First-principles data

1. Y2O2Te (I4/mmm): r2SCAN (remark: without LO-TO splitting) highest phonon wavenumber at q = 0 (without LO–TO splitting) 515 cm⁻¹
2. (10-11) Ga2La surface (P6/mmm): r2SCAN workfunction 3.6 eV
3. In5AuTe8 (P-42m), temperature: 600, bands: hse06, carriers: holes, doping: 19: strained cells' stresses (r2SCAN+rVV10) longitudinal elastic modulus (AMSET input) 52 GPa
4. MnF2 (Pa-3): HSE06 theoretical minimum vertical gap between the valence and conduction bands 4.69 eV; vs experimental value: MnF2 (rutile, P42/mnm): band gap 9.0 eV
5. CdBa2Se3 (Pnma), temperature: 300: HSE06 BTE-calculated κ_latt in the direction of easiest heat flow at 300 K (DFT-HSE06) 1.45 W/m-K, isotropic average of κ_l at 300 K in the absence of isotopic disorder (HSE06 Boltzmann transport calculation) 1.02 W/m-K, four-phonon scattering rate normalized to the total rate for heat-carrying phonons at 300 K (BTE at the HSE06 level) 10.3 %, MFP below which phonons contribute 50% of κ_lat at 300 K (HSE06, BTE) 14.0 nm, a-axis lattice thermal conductivity at 300 K (BTE, HSE06) 0.87 W/m-K, HSE06-BTE κ_l ∥ b at 300 K 1.45 W/m-K
6. V4MgO9 (P4/n): r2SCAN+U (remark: without LO-TO splitting) highest phonon wavenumber at q = 0 (without LO–TO splitting) 1015 cm⁻¹
7. stannite CdCu2SiTe4, temperature: 300, bands: hse06, carriers: holes, doping: 19: AMSET without the carriers' screening of phonons (r2SCAN's bands fitted to HSE06's, with spin-orbit coupling) p-type carrier mobility at 300 K computed with AMSET 183 cm2/V·s, AMSET-calculated p-type mobility at 300 K along the axis with the second-highest mobility 168 cm2/V·s, ratio of POP to total scattering rate for holes in the pristine crystal at T = 300 K 92 %, polar optical phonon scattering rate of holes in the pure crystal at 300 K 20.8 per ps, AMSET carrier mobility at a p-type doping level of 10¹⁹ cm⁻³ and T = 300 K 107 cm2/V·s, p-type conductivity at p = 10¹⁹ cm⁻³ and 300 K (AMSET) 172 S/cm
8. Be3ZnMgS5 (Imm2), temperature: 300, grain: 20: Boltzmann equation in PET-MAD, on a structure that the potential relaxed and DFT didn't orientationally averaged κ_ph at T = 300 K from the BTE with MLIP force constants 22.45 W/m-K, largest eigenvalue of the κ_l tensor at 300 K (MLIP + BTE) 28.04 W/m-K, smallest eigenvalue of κ_lat (ML potential, phonon BTE, T = 300 K) 11.90 W/m-K, ratio of κ_L along the most conductive direction to that along the least conductive at 300 K (Boltzmann transport, ML interatomic potential) 2.36, κ_L,avg (300 K, isotopically pure, BTE, MLIP) 23.63 W/m-K, average phonon broadening relative to mode frequency at 300 K from the BTE with a machine-learning force field 0.62 %
9. (001) AlGaZnCu2Se5 surface (P1): r2SCAN surface energy σ 0.5 J/m²
10. Lu2ZrS5 (C2/c): r2SCAN+rVV10 elastic shear modulus 32 GPa, modulus of elasticity 82 GPa
11. orthoferrite SmFeO3 (Pnma), (100) surface: r2SCAN+U surface energy σ 1.3 J/m²
12. ScHfN2 (I41/amd), spin-orbit: if heavy: Ziman's formula (on r2SCAN's electron-phonon coupling, with PBEsol's spin-orbit correction) phonon-limited TCR at 300 K (r2SCAN, including any SOC correction) 0.476 % per K
13. W3LiO5N (Cmc2_1): r2SCAN+U elastic shear modulus 58 GPa, modulus of elasticity 148 GPa
14. TaNb4C5 (I4/m): r2SCAN K_0 318 GPa
15. WSrO4 (P2_1/c): r2SCAN theoretical density 5.92 g/cm3, energy relative to competing phases 65 meV atom⁻¹, cohesive energy 6.35 eV/atom; vs experimental value: WSrO4 (tetragonal, I41/a): density 6.372 g/cm³ (X-ray)
16. Mg2HgTe3 (Fdd2), temperature: 300: r2SCAN κ_L along c at 300 K (r2SCAN-BTE) 1.18 W/m-K